Calculated properties

| Compound | Symmetry | Case | Theory | Remark | Energy of substitution [eV] |
|---|---|---|---|---|---|
| Ti$_{3}$Ni$_{13}$ | No. 187 | substitutional Fe impurity at the Ni site (next to 8 Ni and 4 Ti), sublattice concentration 1/39 | r2SCAN | doubtful | 0.73 |
| HfIrPtNi | No. 47 | substitutional Ga impurity at the Pt site, sublattice concentration 1/8 | optPBE-vdW | doubtful: it includes the strain energy of another functional's geometry | 0.32 |
| Ba$_{3}$W$_{2}$O$_{9}$ | No. 167 | substitutional Te impurity at the W site, sublattice concentration 1/4 | OFR2 | doubtful: it includes the strain energy of another functional's geometry | 4.95 |
| NiWO4 | P2/c | Fe substituting for Ni, 1 in 4 | vdW-DF | doubtful: it includes the strain energy of another functional's geometry | -0.83 |
| BaZn$_{2}$ | No. 74 | substitutional Ca impurity at the Ba site, sublattice concentration 1/8 | r2SCAN+SOC | doubtful: it includes the strain energy of another functional's geometry | -0.08 |
| ordered ZnS$_{0.5}$Te$_{0.5}$ | No. 8 | substitutional Bi impurity at the Te site (site 2 of 3), sublattice concentration 1/9 | HSE06 | - | 2.16 |
| HfTaN2 | P-3m1 | Ti substituting for Hf, 1 in 9 | r2SCAN+SOC | doubtful: it includes the strain energy of another functional's geometry | -0.45 |
| YSc$_{3}$In$_{2}$N$_{6}$ | No. 6 | substitutional Sn impurity at the In site (site 2 of 2), sublattice concentration 1/4 | PBEsol | - | 0.59 |
| V2CrS6 | P-1 | Mo substituting for Cr, 1 in 4 | SOGGA11 | doubtful: it includes the strain energy of another functional's geometry | 0.17 |
| Pt$_{4}$Ni$_{3}$Al$_{2}$ | No. 12 | substitutional Au impurity at the Pt site (next to 4 Al, 4 Ni and 4 Pt), sublattice concentration 1/16 | HSE06 | - | 0.87 |
| Mg$_{2}$HgZn$_{2}$Se$_{5}$ | No. 119 | substitutional As impurity at the Se site (next to 4 Mg), sublattice concentration 1/25 | PET-OMat-S+D3(BJ) (machine-learned potential) | - | 2.57 |
| La$_{3}$CuGeS$_{7}$ | No. 173 | substitutional Cl impurity at the S site (site 2 of 3), sublattice concentration 1/14 | r2SCAN | - | 0.75 |
| HfNbRh$_{6}$ | No. 187 | substitutional Ru impurity at the Rh site (site 2 of 2), sublattice concentration 1/18 | r2SCAN+SOC | - | 0.66 |
| MgAuBiTe$_{3}$ | No. 11 | substitutional Cd impurity at the Mg site, sublattice concentration 1/4 | PBEsol | - | 0.88 |
| BaPd$_{2}$Al$_{9}$ | No. 191 | substitutional Pt impurity at the Pd site, sublattice concentration 1/4 | BLYP | doubtful: it includes the strain energy of another functional's geometry | -0.81 |
| TlCu2BiCl6 | R-3 | Sn substituting for Bi, 1 in 4 | r2SCAN | - | 0.32 |
| W$_{3}$MoS$_{4}$Se$_{2}$Te$_{2}$ | No. 156 | substitutional P impurity at the S site (site 4 of 4), sublattice concentration 1/16 | HSE06+D3(BJ) | doubtful: it includes the strain energy of another functional's geometry | 1.49 |
| triiron aluminide (Fe$_{3}$Al) | No. 225 | substitutional Mo impurity at the Al site, sublattice concentration 1/8 | r2SCAN | doubtful | 1.05 |
| Cs2ThCl6 | Fm-3m | Rb substituting for Cs, 1 in 8 | r2SCAN | - | 0.29 |
| Cu3AsS4 | Pmn21 | Sn substituting for Cu (site 2 of 2), 1 in 12 | rev-vdW-DF2 | doubtful: it includes the strain energy of another functional's geometry | 0.48 |
| CuIn2AsSe2 | I-4m2 | Br substituting for Se, 1 in 10 | r2SCAN | - | 0.72 |
| Ca$_{3}$Sb$_{2}$S$_{4}$Te$_{2}$ | No. 166 | substitutional As impurity at the S site (next to 3 Ca and 3 Sb), sublattice concentration 1/16 | HSE06+D3(BJ) | doubtful: the run may have ended in a false, metastable or unconverged electronic or spin state | 2.18 |
| InGa$_{3}$TeSe$_{3}$ | No. 156 | substitutional I impurity at the Te site, sublattice concentration 1/4 | r2SCAN+D3(BJ) | doubtful | 0.74 |
| LaZrN$_{2}$ | No. 166 | substitutional C impurity at the N site, sublattice concentration 1/14 | r2SCAN+rVV10 | - | 2.67 |
| Ca$_{3}$Pt$_{7}$Zn$_{2}$ | No. 12 | substitutional Cd impurity at the Zn site, sublattice concentration 1/6 | PBEsol | - | 0.79 |
| Ti$_{3}$TaIn$_{2}$C$_{2}$ | No. 156 | substitutional W impurity at the Ta site, sublattice concentration 1/4 | r2SCAN | - | 1.01 |
| CuPN$_{2}$ | No. 122 | substitutional Bi impurity at the P site, sublattice concentration 1/8 | optB88-vdW | doubtful: it includes the strain energy of another functional's geometry | 5.69 |
| Cr3Si-type Nb$_{3}$Rh | - | substitutional Sn impurity at the Rh site, sublattice concentration 1/8 | LDA | - | 0.43 |
| In$_{5}$P$_{3}$S$_{3}$ | No. 6 | substitutional Zn impurity at the In site (next to 1 P and 3 S), sublattice concentration 1/15 | PBEsol | - | 0.73 |
| BaZnPb | No. 194 | substitutional Mg impurity at the Zn site, sublattice concentration 1/8 | vdW-DF3-opt1 | - | 0.02 |
| Sc$_{4}$AsS$_{2}$ | No. 11 | substitutional Ge impurity at the As site, sublattice concentration 1/4 | r2SCAN+D3(BJ) | - | 0.97 |
| manganese selenide (MnSe) | No. 25 | substitutional Ga impurity at the Mn site (7-fold site), sublattice concentration 1/12 | SevenNet-0 (machine-learned potential) | doubtful: the cells may differ in a second way, such as a distortion that only some of them made, so their differences needn't come from the stated change | -0.37 |